| crystal | symmetry | method | remark | heat of formation [eV atom⁻¹] |
|---|---|---|---|---|
| tetragonal Ag1 Ba1 Mg2 Zn1 | I4mm | r2SCAN+SOC | - | -0.2 |
| cubic F6 Li1 Te1 | Fm-3m | SevenNet-0 (machine-learned potential) | - | -2.2 |
| rhombohedral P2 S3 Sb2 | R-3m | r2SCAN+D3(BJ) | - | 0.1 |
| L12 AuAg3 | - | rSCAN | - | -0.1 |
| orthorhombic K1 S3 Tl1 | Cmc2_1 | r2SCAN+D4+SOC | - | -0.7 |
| orthorhombic C1 Hf2 Mo1 N2 | Imm2 | WC | doubtful: it includes the strain energy of another functional's geometry | -1.2 |
| monoclinic ordered GaSi0.25Ge0.75Te | Cm | r2SCAN+rVV10 | - | -0.3 |
| Sn2C9Si | P3m1 | r²SCAN | - | 1.1 |
| trigonal Ge1 Na1 P1 | P3m1 | PET-OMat-S+D3(BJ) (machine-learned potential) | - | -0.3 |
| monoclinic Ag2 Cd1 Ge1 S2 Se2 | C2 | GGA-PBEsol | - | -0.3 |
| monoclinic Cd1 Cs1 Mg2 O4 Rb1 | Cm | r²SCAN | - | -1.9 |
| orthorhombic Ru1 V4 W1 | Cmmm | r²SCAN | - | -0.3 |
| Ru4Ni2Al3Ga3 | I4/mmm | GGA-PBEsol | - | -0.5 |
| tetragonal Ge2 Nb2 Ti1 Y1 | P4mm | SCAN | - | -0.6 |
| AgAlSe2 | P42/m | r²SCAN | - | -0.7 |
| monoclinic sodium germyl (NaGeH3) | P2_1/m | r2SCAN+D3(BJ)-ATM | - | -0.1 |
| CuCd2InSe4 | Cm | GGA-PBEsol | - | -0.5 |
| cubic Cu1 Ga1 Mg1 Y1 | F-43m | PET-MAD-S 1.6 (machine-learned potential) | - | -0.4 |
| trigonal C1 Si11 | P3m1 | GGA-PBEsol | - | 0.2 |
| hexagonal Ge1 Ti1 Zn1 | P-6m2 | HSE | doubtful: it relaxed to a cell whose proportions differ from the given one's by over 8% | -0.2 |
| monoclinic Cl1 I1 O2 Pb1 Sr1 Zn1 | Cm | r²SCAN | - | -1.9 |
| hexagonal Cs1 Rb1 S1 | P6_3/mmc | PET-OMAD-S (machine-learned potential) | - | -1.0 |
| orthorhombic Li3 Na3 Po2 Te1 | Imm2 | optB88-vdW | - | -0.9 |
| monoclinic ordered Sr0.25Ca0.75AuAs | C2/m | SevenNet-l3i5 (machine-learned potential) | - | -0.9 |
| tetragonal Ge3 Lu1 Pt1 | I4mm | DFT-LDA | - | -0.5 |
| rhombohedral Ga1 N2 Y1 | R3m | PET-OMat-S (machine-learned potential) | - | -0.9 |
| SbInS3 | P21/m | vdW-DF-cx | doubtful: it includes the strain energy of another functional's geometry | -0.5 |
| tetragonal Ag3 Mg2 Nb1 | P4/mmm | HSE | - | 0.0 |
| Ta2WIr | Fm-3m | GGA-PBEsol | - | -0.3 |
| tetragonal Ni2 Sr1 Zr1 | P4/mmm | PET-OMat-S (machine-learned potential) | - | -0.2 |
| monoclinic Hg1 Rb1 S2 Tl1 | P2/c | HSE | - | -0.6 |
| monoclinic Bi1 O4 Sc1 | P2/c | GGA-PBEsol | - | -2.0 |